HfAgZn2 in F-43m | HSE12 | stiffness matrix element C44 55.94 GPa | Voigt-Reuss-Hill Poisson ratio ν_VRH 0.368
Sc₃AlN in P6₃/mmc | MACE-MPA-0 (machine-learned potential) | stiffness matrix element C44 19.84 GPa | Voigt-Reuss-Hill Poisson ratio ν_VRH 0.257 | polycrystalline P-wave velocity 6.356 km s⁻¹ | polycrystalline shear wave velocity 3.637 km s⁻¹ | Debye temperature from elastic constants 459.6 K
ZrAgGa in P-6m2 | PET-OMAD-S (machine-learned potential) | stiffness matrix element C44 50.48 GPa | Voigt-Reuss-Hill Poisson ratio ν_VRH 0.310 | polycrystalline P-wave velocity 4.511 km s⁻¹ | polycrystalline shear wave velocity 2.367 km s⁻¹ | Debye temperature from elastic constants 301.9 K
AgLi₂AsS₄ in I4̄2m | PET-OMAD-S (machine-learned potential) | stiffness matrix element C44 14.15 GPa | Voigt-Reuss-Hill Poisson ratio ν_VRH 0.360 | polycrystalline P-wave velocity 4.128 km s⁻¹ | polycrystalline shear wave velocity 1.933 km s⁻¹ | Debye temperature from elastic constants 237.4 K
Fe₃Co₄Ge in P4/mmm | PET-OMat-S (machine-learned potential) | stiffness matrix element C44 120.2 GPa | Voigt-Reuss-Hill Poisson ratio ν_VRH 0.305 | polycrystalline P-wave velocity 5.524 km s⁻¹ | polycrystalline shear wave velocity 2.925 km s⁻¹ | Debye temperature from elastic constants 429.3 K
LiGaSi in P6₃/mmc | PET-MAD-S 1.6 (machine-learned potential) | stiffness matrix element C44 6.72 GPa | Voigt-Reuss-Hill Poisson ratio ν_VRH 0.285 | polycrystalline P-wave velocity 4.971 km s⁻¹ | polycrystalline shear wave velocity 2.726 km s⁻¹ | Debye temperature from elastic constants 339.6 K
ScCoSi in P4/nmm | PET-OMat-S (machine-learned potential) | stiffness matrix element C44 61.02 GPa | Voigt-Reuss-Hill Poisson ratio ν_VRH 0.254 | polycrystalline P-wave velocity 6.742 km s⁻¹ | polycrystalline shear wave velocity 3.874 km s⁻¹ | Debye temperature from elastic constants 516.9 K
RuNi₂Al₃ in P4/mmm | PET-OMAD-S (machine-learned potential) | stiffness matrix element C44 105.6 GPa | Voigt-Reuss-Hill Poisson ratio ν_VRH 0.280 | polycrystalline P-wave velocity 6.524 km s⁻¹ | polycrystalline shear wave velocity 3.605 km s⁻¹ | Debye temperature from elastic constants 518.5 K